First-principles data

Q: What does r2SCAN+rVV10 give for an unsupported (111) nanosheet comprising 5 cationic layers of m-ZrO2 (P21/c) (4 H2O adsorbed on each surface per 49 Å² cell) (remark: not checked against measurements; sensitive to the arrangement of H; the k-mesh can miss a band edge)?
A: The mean IE of the two faces is 6.42 eV, the Eea averaged over the two sides is 2.11 eV and the calculated band-gap energy (counting any surface states) is 4.30 eV.

Task: estimate the r2SCAN+rVV10 result for a substrate-free HfO2 film 6 cation layers thick, cut parallel to the (101) plane of the tetragonal P42/nmc crystal (indexed on a 3.6 × 3.6 × 5.2 Å cell, bare, doped with 1 Nb for Hf and 1 N for O per 45 Å² cell, dopants in the middle layers) (remark: not checked against measurements; the doped film is only metastable; the k-mesh can miss a band edge).
Answer: ionization potential (IP) at the face with the higher vacuum level 7.16 eV, lower of the two faces' vacuum levels minus the valence band edge energy 7.12 eV, E_vac − E_CBM at the surface with the higher vacuum level 3.38 eV, electron affinity χ at the face with the lower vacuum level 3.35 eV and calculated band-gap energy (counting any surface states) 3.77 eV

Task: estimate the r2SCAN+rVV10 result for a free-standing (100) film of 6 cation layers cut from non-polar orthorhombic (Pbcn) Hf0.5Zr0.5O2 (indexed on a 4.9 × 5.7 × 5.2 Å cell, Hf and Zr in alternate planes, at -3% biaxial strain, bare) (remark: not checked against measurements; the film left that phase as it relaxed, and what it became depends on the search; the k-mesh can miss a band edge).
Answer: mean IE of the two faces 7.67 eV, Eea averaged over the two sides 3.65 eV and calculated band-gap energy (counting any surface states) 4.02 eV

Q: What does r2SCAN+rVV10 give for the 5-cation-layer unsupported (011) slab of polar Pmn2_1 HfO2 (indices referred to a 3.4 × 5.1 × 3.8 Å cell, clean surfaces, faces labeled by the as-cut polarization) (remark: not checked against measurements; the film left that phase as it relaxed, and what it became depends on the search; the k-mesh can miss a band edge)?
A: The IP of the P+ surface is 6.77 eV, the ionisation energy at the polarisation's negative face is 6.77 eV, the electron affinity E_vac − EC on the side with positive bound polarization charge is 2.52 eV, the electron affinity χ of the negatively poled surface is 2.52 eV and the calculated band-gap energy (counting any surface states) is 4.25 eV.

Task: estimate the r2SCAN+rVV10 result for a free-standing brookite TiO2 nanosheet with (001) faces and 6 cation layers (indexed with a = 9.2 Å, b = 5.4 Å, c = 5.1 Å, O adatoms in a peroxo configuration, 2 per 50 Å² cell on each face) (remark: not checked against measurements; the k-mesh can miss a band edge).
Answer: ionization potential (IP) at the face with the higher vacuum level 6.87 eV, lower of the two faces' vacuum levels minus the valence band edge energy 6.78 eV, E_vac − E_CBM at the surface with the higher vacuum level 4.97 eV, electron affinity χ at the face with the lower vacuum level 4.89 eV and calculated band-gap energy (counting any surface states) 1.89 eV

Task: estimate the r2SCAN+rVV10 result for a free-standing (001) nanosheet of β-Ga2O3 (C2/m) containing 5 layers of cations (Miller indices referred to a 12.2 × 3.0 × 5.8 Å cell, clean surface) (remark: the same calculation in HSE06 missed its lab check; the k-mesh can miss a band edge).
Answer: IP (bulk VBM, higher-vacuum-level side) 8.59 eV and E_vac − E_VBM(bulk) on the side with the lower vacuum level 8.44 eV